In-Ga-Zn oxide (amorphous, 1:4:1 metal atomic ratio), O atom (bonded to 3 Ga; 3.39 Å from the defect) at interstitial H (charge -1; as a hydroxyl; nearest metals Ga at 2.4 Å, Zn at 2.4 Å, Ga at 2.5 Å, Ga at 2.5 Å and In at 2.8 Å); r²SCAN (remark: such values missed their lab check; a learned potential made the glass; metals trap two of the electrons, and in HSE06 such forms are almost never as stable as charge +1); oxygen-17 quadrupolar coupling C_Q: 5.05 MHz; asymmetry parameter of the nuclear quadrupole interaction: 0.25
carbon (space group Fd-3m), substitutional W, charge -1, spin 1/2, about D2d symmetry, nucleus: C with 4 C at 1.50 to 1.56 Å, 2.6 Å from the atom with the most spin, mean of 8 alike; r²SCAN on HSE06 geometries; Voronoi spin population of the atom: 0.010 electrons
surface obtained by adding 13.5 F atoms per nm² to pristine Si(100) with tilted dimers in p(2×2) order, one impact of a neutral 25 eV H atom, incident along the normal, aimed at a point 0.1 Å from the highest Si atom, on a line that passes 1.30 Å from F 0.8 Å above the top and 1.50 Å from F 0.6 Å above the top, slab at 0 K, at the moment of the greatest force on the projectile; r²SCAN molecular dynamics (remark: the pseudopotentials make the closest collision's repulsion too low; one trajectory, not a mean); nearest-neighbour projectile–Si separation dNN: 0.70 angstrom; depth of the incident particle beneath the highest host atom (negative when above): -0.69 angstrom; projectile kinetic energy: 0.12 eV
one additional Ag atom in an H-free amorphous SiOC network with 9% C, charge +1, mean over cells' lowest sites; r²SCAN (remark: this method missed its lab check; the glass is a bond-switching model); dNN of Ag: 2.38 angstrom
SiH(NMe2)3 adsorbed on bare monoclinic HfO2(001), coverage 0.95 per nm², intact; ωB97M-V//r²SCAN+rVV10 (remark: not checked against measurements; the surface is metastable, as it has a lower form; at best metastable, as a reacted form is lower in r2SCAN+rVV10; a bond of the surface opens); energy of adsorption, negative when adsorption is favorable: -2.71 eV
MoF5 adsorbed on Si-terminated Mo3Si(110) precovered with 17.7 Mo per nm², 1.35 nm² cell; rev-vdW-DF2 (remark: an adsorbed state may be short-lived; it may split as it lands); shortest Mo(adsorbate)–Mo(surface) bond length: 2.83 angstrom; nearest-neighbour F_ads–Mo_surf distance: 1.97 angstrom; d_max(Mo-F) within the adsorbate: 2.32 angstrom
SiH₃Cl* dissociation to SiH₃* + Cl* over Si-terminated HfSi(210) (lattice constants b < c < a); harmonic transition-state theory on rev-vdW-DF2 (remark: this method missed its lab check on barriers; it probably has a faster way to split); log10 of the forward rate constant in s⁻¹ at 200 °C: 12.5; log10 of the forward rate constant in s⁻¹ at 300 °C: 12.5; log10 of the forward rate constant in s⁻¹ at 400 °C: 12.6; log10(k_rev/s⁻¹) at 300 °C, per site at unit coverages: 8.3; common logarithm of the reaction probability per molecule striking the surface from the gas at 300 °C: 0.0
B(NH₂)₂–NHB(NH₂)₂ cluster model of boron nitride with its B–N bond cleaved by F⁻ in aqueous solution, 3 further explicit waters, etchant at 1 mol/L, associative path; PBE0-D3(BJ)/SMD//B3LYP-D4 (remark: this method missed its lab check; the change with temperature is unreliable); log10 of the Eyring rate constant per bond (s⁻¹) at 80 °C and 1 M etchant: -6.4